We ran PBEsol on HSE06 geometries on F on O's site next to interstitial F in monoclinic ZrO2 (P21/c) (charge +1, spin 1/2, on the O site with 3 Zr at a mean 2.09 Å, about C1 symmetry, nucleus: Zr with 6 O at 2.05 to 2.29 Å and 2 F at 2.25 to 2.30 Å, 2.29 Å from the atom with the most spin) and found that its quadrupole coupling eQVzz/h of ⁹¹Zr is 31.4 MHz and its net spin on the atom (in its Voronoi cell) is -0.007 electrons.